Computed values

HSE06 run on (010)-oriented In2 Se3 surface in Cc, monoclinic, terminated by InSe2 over Se, from the bulk band edges finished: electron affinity = 4.39 eV [expt.: In2 Se3 (α): electron affinity = 3.6 eV (nanostructure, 57 nm thick nanosheet)]
HSE06 run on (001)-oriented Ge1 S2 surface in I-42d, tetragonal, terminated by a half layer of Ge over 2 S, from the bulk band edges finished: electron affinity = 3.55 eV